{"compound": "OH-terminated α-cristobalite SiO₂(101) with 4.9 OH nm⁻² as single silanols", "system": "reaction O-Ge(OMe)3* + H2O → O-Ge(OH)(OMe)2* + MeOH (co-reactant's ligand exchange; following O-H* + Ge(OMe)4 → O-Ge(OMe)3* + MeOH; the grafted Ge is bonded to one O of the surface), simulation box cross-sectional area: 1.63 nm2", "method": "HSE06-D3(BJ)//r2SCAN+rVV10 with a CCSD(T) cluster correction", "remark": "r2SCAN+rVV10 missed its lab check on barriers; a higher saddle may lie on the way", "activation barrier, largest rise from a minimum to a saddle [eV]": 1.08, "relative energy of the TS (separated reactants = 0) [eV]": 0.33, "backward barrier, taken as the largest minimum-to-saddle rise [eV]": 0.90, "overall activation energy (maximum energy increase from any state to any later state, including desorption) [eV]": 1.08}
{"compound": "H/Ge(100)-(2×1) with H-Ge-Ge-H dimers", "system": "etch step (*Ge)2(*GeH)GeF + HF(g) → (*Ge)2GeF2 + *GeH2 (HF breaking the Ge-Ge dimer bond), simulation box with 1.28 nm² in-plane area", "method": "HSE06-D3(BJ)//r2SCAN+rVV10", "remark": "r2SCAN+rVV10 missed its lab check on barriers", "Ea (from the adsorbed state) [eV]": 1.55}